First-principles data

When B2AsP [I-42d] is calculated with HSEsol, the net magnetic moment μ is 0.00 μB/atom.
When Mn2ZrAl [Fm-3m] is calculated with r²SCAN, the net magnetic moment μ is 1.42 μB/atom.
We ran PBE0 on BaSiO2CN2 [Cm] and found that its net magnetic moment μ is 0.00 μB/atom.
We ran r2SCAN+U on Ti2MnO5 [Cc] and found that its net magnetic moment μ is 0.00 μB/atom.
When Al2CuRbTe4 [Ama2] is calculated with r2SCAN+rVV10, the net magnetic moment μ is 0.00 μB/atom.
We ran r2SCAN+rVV10 on Ba4PdSb2 [I-42d] and found that its net magnetic moment μ is 0.00 μB/atom.
When W3Mg2O8 [Cm] is calculated with r²SCAN, the net magnetic moment μ is 0.00 μB/atom.
When Al2Co2Ge [P-4c2] is calculated with r2SCAN+rVV10, the net magnetic moment μ is 0.00 μB/atom.
We ran r²SCAN on copper zinc silicon selenide [I-4] and found that its net magnetic moment μ is 0.00 μB/atom.
We ran vdW-DF3-opt2 on NbY2C2 [P-3m1] and found that its net magnetic moment μ is 0.00 μB/atom.
When RuOCl4 [I4] is calculated with optB86b-vdW, the net magnetic moment μ is 0.00 μB/atom.
When W5Sr3N12 [I4132] is calculated with r²SCAN, the net magnetic moment μ is 0.00 μB/atom.
We ran r²SCAN on BiGeAsO6 [P312] and found that its net magnetic moment μ is 0.00 μB/atom.
We ran r2SCANh on MoBO4 [I41/amd] and found that its net magnetic moment μ is 0.00 μB/atom.
We ran rev-vdW-DF2 on Ac2O2Te5 [Cmcm] and found that its net magnetic moment μ is 0.00 μB/atom.
When Sc4Ca6Li2O11 [R-3m] is calculated with PBEsol, the net magnetic moment μ is 0.00 μB/atom.
When LiSiS [R-3m] is calculated with r2SCAN+D4, the net magnetic moment μ is 0.00 μB/atom.
We ran r²SCAN on B4As3P [Pmn21] and found that its net magnetic moment μ is 0.00 μB/atom.
When LaNb3O6 [P63/mcm] is calculated with HSE06, the net magnetic moment μ is 0.00 μB/atom.
When Al4Os4Ge3 [P-4c2] is calculated with r²SCAN, the net magnetic moment μ is 0.00 μB/atom.
We ran r²SCAN on Cs2NaAcF6 [Fm-3m] and found that its net magnetic moment μ is 0.00 μB/atom.
When Mo4O7F [P1] is calculated with r²SCAN, the net magnetic moment μ is 0.00 μB/atom.
We ran r²SCAN on Cs2ScP2O6ClF2 [P-3m1] and found that its net magnetic moment μ is 0.00 μB/atom.
We ran r2SCAN+rVV10 on NdScTe6 [C2/m] (remark: 4f moments left out) and found that its net magnetic moment μ is 0.00 μB/atom.